Calculated properties

Task: estimate the r2SCAN meta-GGA result for an O atom (bonded to 1 In, 1 Ga and 1 Zn; 3.72 Å from the defect) at interstitial H (charge -1; as a hydroxyl; nearest metals Ga at 2.4 Å, In at 2.6 Å, Ga at 2.7 Å, Zn at 2.8 Å and In at 3.3 Å) in InGaZnO4 with an amorphous structure (remark: not checked against measurements; a learned potential made the glass; it may ionize in a larger cell; metals trap two of the electrons, and in HSE06 such forms are almost never as stable as charge +1; without the cell's charged background, about 0.2 eV higher per unit of positive charge; with the core hole its sign may differ).
Answer: initial-state O 1s binding-energy shift (relative to its element's mean in the defect-free film) -0.40 eV and initial-state O 1s binding-energy shift (relative to the same atom without the defect) 0.14 eV